Computed values

With PBEsol, we obtain for Ta₇₂Si₁₈N₁₀ in the amorphous state (amorphized by a melt-quench cycle) (remark: a learned potential made the glass) an electronic density of states at the Fermi energy of 0.58 states/(eV atom).

Calculations on an isolated [21̄1̄0] wire in vacuum, 1.16 nm in diameter, of Ti (#194) (18 atoms/cell) with RPBE on rescaled r²SCAN geometries (remark: partly reconstructed from the ideal cut; a lower magnetic state may have been missed) yield a N(EF) of 1.45 states/(eV atom).

Calculations on Mo₇₂Si₁₈O₁₀ in the amorphous state (amorphized by a melt-quench cycle) with PBEsol (remark: a learned potential made the glass) yield an electronic density of states at the Fermi energy of 0.66 states/(eV atom).

With LDA on PBEsol geometries, we obtain for randomly distributed substitutional P on Al sites in CuAl₂ (#140) (9% of Al sites, equivalent to 6.2 per 100 total lattice sites) a N(EF) of 0.29 states/(eV atom).